Simulation summary

single Sn atom on freestanding pristine monolayer 1T-HfSe₂, where it lands, in a periodic sheet of 48 atoms / HSE06+rVV10 on r2SCAN+rVV10 geometries (remark: the spin state depends on the k-mesh) / absolute HOMO level on the vacuum scale, atom side -4.65 eV / E_LUMO − E_vac (atom side) -4.42 eV